Compound  System  Theory  Remark  Result
Si₃H₈* dissociation to SiH₃SiH₂SiH₂* + H* over Si-precovered, Si-terminated tetragonal MoSi₂(112) (16.9 adatoms/nm²)  1.24 nm² cell  harmonic transition-state theory on rev-vdW-DF2  this method missed its lab check on clean surfaces' barriers; the surface itself rearranges; the layer rearranges into a lower form than its reference; the layer has a lower arrangement that the search missed; counts from the reactant's rearranged layer  log10 of the forward rate constant in s⁻¹ at 200 °C 6.7; log10 of the forward rate constant in s⁻¹ at 300 °C 7.6; log10 of the forward rate constant in s⁻¹ at 400 °C 8.2; log10 of the reverse rate constant in s⁻¹ at 300 °C, per site at unit coverages -3.0
gas-phase dissociative ionization e⁻ + tBuF → tBu⁺ + F + 2 e⁻  parent molecule: tert-butyl fluoride  ωB97M-V//ωB97X-D3(BJ)  -  thermochemical threshold at 0 K 11.59 eV